Calculated properties

r2SCAN predicts that Zn at the coincidence interface of Ir(111) with N-terminated TiN(111) (one solute atom per 1.02 nm², matched at 16:13 surface cells, rotated by 13.9°, TiN strained by 0.8% and 0.8%) (remark: not checked against measurements; an idealized interface, with no sites tried inside the TiN) has a solute segregation energy to the lowest-energy site from a substitutional site in bulk Ir (negative if bound) of -0.84 eV.
PBE0-D3(BJ)//ωB97X-D3(BJ) predicts that the gas-phase dissociative ionization e⁻ + Co(acac)(C4H6) → Co(C4H6) + acac⁺ (rearranged) + 2 e⁻ (acac: acetylacetonato, ligand: butadiene) (remark: not checked against measurements; a ground state's spin is unsure) has a thermochemical threshold at 0 K of 12.64 eV.